Simulation summary

vdW-DF3-opt2 run on orthorhombic NbCoGe (001) (Pnma), t_film = 7.1 Å (remark: doubtful: it includes the strain energy of another functional's geometry) finished: surface energy = 2.9 J/m2
r²SCAN+rVV10 run on monoclinic SrTa2O6 (010) (C2/m), t_film = 3.9 Å finished: surface energy = 1.0 J/m2
HSE06 hybrid DFT run on MoIr4Cu3Al4 (C2), (100) surface, 4.1 Å film (remark: doubtful: it includes the strain energy of another functional's geometry) finished: surface energy = 2.3 J/m2
DFT (PBEsol) run on Ruddlesden-Popper Sr3Fe2O6 (101), t_film = 11.2 Å (remark: not the ground state) finished: surface energy = 0.8 J/m2
r²SCAN+SOC run on monoclinic CdSbP (100) (C2), t_film = 8.8 Å (remark: doubtful: it includes the strain energy of another functional's geometry) finished: surface energy = 0.5 J/m2
r²SCAN+D3(BJ) run on orthorhombic BaZnO2 (100) (Pna21), t_film = 12.6 Å finished: surface energy = 0.7 J/m2
WC run on orthorhombic Sc5HfZn6 (010) (Cmmm), t_film = 20.9 Å (remark: doubtful: it includes the strain energy of another functional's geometry) finished: surface energy = 1.7 J/m2
r2SCAN meta-GGA run on Ti2Al (P63/mmc), (10-10) surface, 3.9 Å film finished: surface energy = 2.4 J/m2
r2SCAN meta-GGA run on hexagonal Ca3CuIn3Si2 (10-10) (P-62m), t_film = 18.7 Å finished: surface energy = 0.9 J/m2
r2SCAN meta-GGA run on rhombohedral Pt7Ag6 (10-11) (R-3m), t_film = 9.0 Å finished: surface energy = 1.4 J/m2
HSE06 hybrid DFT run on orthorhombic Ru2PtAl3 (100) (Cmmm), t_film = 8.4 Å (remark: doubtful: it includes the strain energy of another functional's geometry) finished: surface energy = 2.5 J/m2
r2SCAN meta-GGA run on tetragonal Pd8Sn (110) (I4/mmm), t_film = 5.9 Å finished: surface energy = 1.7 J/m2
r2SCAN meta-GGA run on Sr2OTe (Cmcm), (110) surface, 8.1 Å film finished: surface energy = 0.6 J/m2
DFT (PBEsol) run on Y5PtS4 (I4/mmm), (100) surface, 7.8 Å film finished: surface energy = 1.2 J/m2
DFT (PBEsol) run on Ca5AuZn4 (P4/mmm), (110) surface, 7.6 Å film finished: surface energy = 0.8 J/m2
r²SCAN+D3(BJ)-ATM run on monoclinic NbVC (010) (C2/m), t_film = 4.5 Å (remark: doubtful: it includes the strain energy of another functional's geometry) finished: surface energy = 3.3 J/m2
r2SCAN meta-GGA run on tetragonal ScZr4N5 (110) (I4/m), t_film = 10.1 Å finished: surface energy = 2.4 J/m2
DFT-LDA run on tetragonal Zr5C2N3 (110) (I4/mmm), t_film = 9.2 Å (remark: doubtful: it includes the strain energy of another functional's geometry) finished: surface energy = 1.8 J/m2
MACE-MPA-0 (machine-learned potential) run on orthorhombic GdFeC2 (010) (Amm2), t_film = 13.5 Å finished: surface energy = 2.3 J/m2
HSE06 hybrid DFT run on tetragonal Mo5Ir4Rh (110) (P4/mmm), t_film = 5.8 Å (remark: doubtful: it includes the strain energy of another functional's geometry) finished: surface energy = 3.6 J/m2
r2SCAN meta-GGA run on rhombohedral Cr8Ru5 (10-11) (R-3m), t_film = 11.8 Å finished: surface energy = 3.1 J/m2
rMS-RPBEl run on orthorhombic Hg2ZnS3 (100) (Cmc21), t_film = 12.1 Å (remark: doubtful: it includes the strain energy of another functional's geometry) finished: surface energy = 0.0 J/m2
r²SCAN+rVV10 run on cubic TiNbMnRu (110) (F-43m), t_film = 8.6 Å (remark: doubtful: a missing or small moment may come from starting with too little spin, or none) finished: surface energy = 3.2 J/m2
PET-MAD-S 1.6 (machine-learned potential) run on tetragonal FrLiZnPo2 (100) (I-4m2), t_film = 4.6 Å finished: surface energy = 0.3 J/m2